We ran HSE06@PBE on Cs2NaLaCl6 (P4/mmm) (at 2 GPa) and found that its computed min. direct gap is 5.335 eV.

We ran GW (G0W0@PBE) on wurtzite SnC (P63mc) and found that its computed min. direct gap is 1.526 eV.

We ran DFT-PBE on Sc2GeSiO7 (Cm) (under an applied pressure of 8 GPa) and found that its computed min. direct gap is 4.809 eV.

We ran PBE0@PBE on La3NbO7 (Cmcm) (-4.5% uniaxial strain parallel to [100]) and found that its computed min. direct gap is 5.551 eV.